Calculated properties

* adsorbed H atom on Rh(211) in the presence of preadsorbed ethylcyclopentadienyl (1.7 nm⁻²), 1.78 nm² surface supercell: rev-vdW-DF2 shortest bond from adsorbate H to surface Rh 1.75 Å